{"formula": "Hg2Zn2STe3", "sg": "Pm", "xc": "PET-OMat-S (machine-learned potential)", "formation enthalpy [eV/atom]": -0.28}
{"formula": "Pb2ZnSnS4", "sg": "Pmm2", "xc": "HSE06", "remark": "doubtful: it includes the strain energy of another functional's geometry", "formation enthalpy [eV/atom]": -0.47}
{"formula": "LuSbSe", "sg": "I4/mmm", "xc": "optB88-vdW", "formation enthalpy [eV/atom]": -1.16}
{"formula": "HfNb3Si2C6", "sg": "P3m1", "xc": "HSE06", "formation enthalpy [eV/atom]": 0.03}